hybrid DFT (HSE06) predicts that Mn at the Hf position in Hf<sub>3</sub>O<sub>3</sub>N<sub>2</sub> (Cm, no. 8) (site 2a at 0.05 0 0.68) has a transition level ε(−/2−) measured from the VBM of 2.39 eV and a transition level ε(−/2−) measured down from the CBM of 2.04 eV.